Calculated properties

Q: What does r2SCAN give for Fe substituting for In in hexagonal InGaO3 (P63/mmc) (1 in 6)?
A: The cell spin magnetic moment is 4.998 Bohr magnetons and the maximum local spin moment is 4.170 Bohr magnetons.

Q: What does HSE12s give for Cr substituting for Ti (site 1 of 2) in HfTi2NbN4 (P4mm) (1 in 8) (remark: doubtful: the k-mesh, or the interpolation on it, may be too coarse)?
A: The cell spin magnetic moment is 2.756 Bohr magnetons.

Q: What does r2SCAN give for neutral antisite Mn on the In sublattice (site 1 of 2) in monoclinic In$_{2}$MnS$_{2}$Se$_{2}$ (C2) (35 atoms/cell)?
A: The cell spin magnetic moment is 29 Bohr magnetons and the maximum local spin moment is 4.360 Bohr magnetons.

Q: What does OFR2 give for Au substituting for Si in Mg2SiO4 (Fd-3m) (1 in 8)?
A: The cell spin magnetic moment is 3 Bohr magnetons and the maximum local spin moment is 1.034 Bohr magnetons.

Q: What does PBEsol give for As substituting for O in ZnO (F-43m) (1 in 16)?
A: The cell spin magnetic moment is 1 Bohr magnetons and the maximum local spin moment is 0.237 Bohr magnetons.

Q: What does optB88-vdW give for Bi incorporated on the Sn sublattice in 2H-tin disulfide (1 of 9 replaced) (remark: doubtful)?
A: The cell spin magnetic moment is 0.000 Bohr magnetons and the maximum local spin moment is 0.000 Bohr magnetons.

Task: estimate the LDA result for Se incorporated on the Br sublattice in trigonal Ba$_{2}$BrH$_{3}$ (P-3m1) (1 of 9 replaced) (remark: doubtful: the k-mesh, or the interpolation on it, may be too coarse).
Answer: cell spin magnetic moment 0.491 Bohr magnetons and maximum local spin moment 0.021 Bohr magnetons

Task: estimate the r2SCAN+rVV10 result for a neutral interstitial Li atom in rhombohedral CoMnO$_{3}$ (R-3) (40 atoms/cell).
Answer: cell spin magnetic moment 1 Bohr magnetons and maximum local spin moment 2.707 Bohr magnetons

Q: What does PBEsol give for P incorporated on the Se sublattice in orthorhombic BaCuLaS$_{2}$Se (Cmcm) (1 of 6 replaced) (remark: doubtful)?
A: The cell spin magnetic moment is 0.216 Bohr magnetons and the maximum local spin moment is 0.049 Bohr magnetons.

Q: What does r2SCAN+rVV10 give for a neutral Sn vacancy in Ba3MnSn2O9 (P-3m1) (30-atom cell)?
A: The cell spin magnetic moment is 5.92 Bohr magnetons and the maximum local spin moment is 2.612 Bohr magnetons.

Task: estimate the optB88-vdW result for Ti incorporated on the Al sublattice in tetragonal AlIn$_{4}$Sb$_{5}$ (I-4) (1 of 4 replaced) (remark: doubtful: the moment doesn't fit the electron count, so bands are partly filled on this k-mesh).
Answer: cell spin magnetic moment 0.750 Bohr magnetons and maximum local spin moment 0.640 Bohr magnetons

Q: What does LDA give for a neutral Si-site vacancy in tetragonal MnSe$_{4}$SiTl$_{2}$ (I-42m) (32 atoms/cell) (remark: not the ground state)?
A: The cell spin magnetic moment is 16 Bohr magnetons and the maximum local spin moment is 4.465 Bohr magnetons.